Simulation summary

trigonal AlGa7Te3Se5 in P3m1; r²SCAN+D3(BJ); unit-cell parameter a 3.877 angstrom; lattice parameter c 32.88 angstrom
(100) orthorhombic SnAg2S2Te surface in Cmc21, 12.3 Å film; r2SCAN; valence band maximum below the vacuum level 5.51 eV
orthorhombic VBiO4 in Pnna, O_{i} (q = 0) center, 48-atom cell, from the pure elements; vdW-DF-cx (remark: doubtful: it includes the strain energy of another functional's geometry); formation energy 0.89 eV
tetragonal SnPd14Ti in P4/mmm, Ti_{Pd} (q = 0) center (site 3 of 5), 32-atom cell; vdW-DF3-opt2; density of states within about 0.4 eV of the Fermi energy 0.891 states/eV per atom
cubic SnSrF6 in Fm-3m; SCAN+rVV10 (remark: doubtful); hole effective mass (harmonic mean over directions) 6.106 mₑ
orthorhombic Bi4Ti3Ca in Fmmm, Ta_{Ti} center (site 2 of 2), 1 in 12; mBEEF (remark: doubtful: it includes the strain energy of another functional's geometry); ΔE_sub 1.01 eV
rhombohedral PbIn15O24 in R-3; r2SCAN; unit-cell parameter a 14.45 angstrom; lattice parameter c 8.829 angstrom
trigonal Ti5ZrC6 in P-3m1; PBEsol; density of states within about 0.4 eV of the Fermi energy 0.164 states/eV per atom
Nb4Cr3 in P6/mmm; PET-OMat-S (machine-learned potential); volume 15.6 Å3/atom
rhombohedral GaPt6Ba2As in R-3m; BEEF-vdW (remark: doubtful: it includes the strain energy of another functional's geometry); ΔHf -0.68 eV atom⁻¹
UB2O6 in C2, sheet, 1 layer; HSE06+D3(BJ); CBM depth below vacuum 4.31 eV
orthorhombic Ni5Ir in Amm2, v_{Ir} (q = 0) center, 36-atom cell; r2SCAN; avg. 1NN radial relaxation around the defect (+ outward, − inward) -0.052 angstrom; max. displacement of host atoms 0.063 angstrom
tetragonal AlTa4Si in P4/mcc, B_{i} (q = 0) center, 24-atom cell, from the pure elements; r²SCAN-L (remark: doubtful: it includes the strain energy of another functional's geometry); formation energy 0.97 eV
In2BiTe in Cmcm, (001) surface, 15.3 Å film; WC; density of states within about 0.2 eV of the Fermi energy 0.292 states/eV per atom
monoclinic SnTiSSe3 in Pm; LDA; density of states within about 0.2 eV of the Fermi energy 0.316 states/eV per atom
tetragonal Pd2RbCs3H8 in P-4; r2SCAN; isotropic shear modulus μ (Hill approximation) 5.23 GPa; Young's modulus (Voigt–Reuss–Hill average) 13.83 GPa; mixing enthalpy with respect to P42/mnm Cs2PdH4 and P42/mnm Rb2PdH4 2.633 meV/atom; Poisson's ratio (Voigt–Reuss–Hill average) 0.323; longitudinal wave speed cL in a polycrystal 2.378 km/s; transverse acoustic velocity vT in polycrystalline form 1.216 km/s
Ge18S18AsSe17, two-dimensional crystal; SCAN+rVV10 (remark: doubtful); work function Φ 4.01 eV
monoclinic CrPO4F in C2/c, Cl_{O} center (site 1 of 2), 1 in 16; LDA+U; total spin moment per cell 9 μ_B; maximum atom-resolved spin moment 2.438 μ_B
orthorhombic ordered In0.6Ga0.4P in Imm2; PBEsol; longitudinal wave speed cL in a polycrystal 5.216 km/s; transverse acoustic velocity vT in polycrystalline form 2.909 km/s; θD^el 338.4 K
tetragonal Pd2Rb3CsH8 in P-4; WC (remark: doubtful: it includes the strain energy of another functional's geometry); mixing enthalpy with respect to P42/mnm Cs2PdH4 and P42/mnm Rb2PdH4 2.071 meV/atom
CaAu2In2 in I4/mmm, (100) surface, 8.6 Å film; r2SCAN; density of states within about 0.2 eV of the Fermi energy 0.577 states/eV per atom
Zr3TiWSi3 in P-6c2, neutral Zr interstitial, 32-atom cell, from the pure elements; revTPSS (remark: doubtful: it includes the strain energy of another functional's geometry); formation energy 3.64 eV
cubic BaO in F-43m; r2SCAN; compression modulus 53 GPa; vs expt.: BaO (6-coordinated, Fm-3m): bulk modulus = 66.2 GPa
tetragonal VNbY2Se8 in I-4; vdW-DF; volume 27.8 Å3/atom